r2SCAN+rVV10 run on non-crystalline Si3N4 with surface concentrations [NH2] = 4.3 nm⁻² and [NH] = 4.3 nm⁻², etch step (*N)3Si(OH) + H2O(g) → (*N)2Si(OH)2 + *NH (H2O breaking the Si-N back bond), at the Si that starts bonded to O at 1.65, N at 1.73, N at 1.78 and N at 1.79 Å, whose 1.79 Å bond breaks, 1.16 nm² cell (remark: one patch of a glass that a learned potential made; one site of one small amorphous model; the surface is metastable, as it has a lower form) finished: Si-O distance at the transition state (a bond that the reaction forms) = 1.91 Å, N-H distance at the transition state (a bond that the reaction forms) = 1.33 Å, oxygen–hydrogen separation in the transition state for the bond that breaks = 1.17 Å, silicon–nitrogen separation in the transition state for the bond that breaks = 2.10 Å, lower bound on the magnitude of the TS imaginary frequency = 952 1/cm
r2SCAN+rVV10 run on Si0.5Ge0.5(100)-(2×1), with one H on each dimer atom, etch step (*Si)2Si(OH)2 + H2O(g) + H2O(g) → (*Si)Si(OH)3 + *SiH + H2O(g) (H2O breaking the Si-Si back bond, with a second H2O as the proton's relay; once the site has reacted with 1 H2O), at the Si that starts bonded to O at 1.64, O at 1.65, Si at 2.36 and Si at 2.36 Å, whose 2.36 Å bond breaks, 1.22 nm² cell (remark: one random arrangement of the alloy) finished: Si-O distance at the transition state (a bond that the reaction forms) = 1.67 Å, O-H distance at the transition state (a bond that the reaction forms) = 1.03 Å, Si-H distance at the transition state (a bond that the reaction forms) = 2.39 Å, O···H distance in the TS, shorter of the two bonds that break = 1.01 Å, transition-state O-H bond length, longer of the two bonds broken = 1.57 Å, scissile Si–Si bond length in the transition-state geometry = 3.57 Å